First-principles data

- monoclinic K2Na2H4SeS3 (Cm), sheared by +2.25% between the [100] and [010] axes: PET-OMAD-S+D3(BJ) (machine-learned potential) elastic strain energy 1.006 meV atom⁻¹, shearing stress (τ) 0.473 GPa
- willemite-II silicon nitride (I-43d), sheared by +2.25% between the [001] and [110] axes: PBE elastic strain energy 3.238 meV atom⁻¹, shearing stress (τ) 4.724 GPa
- rhombohedral CoNi2Pd2 (R3m): AM05 magnetic moment per atom 0.75 μB per atom
- SiO2 (P1), -3.6% biaxial strain in the (001) plane: PBEsol (remark: doubtful) reciprocal of the direction-averaged inverse hole effective mass 5.091 m₀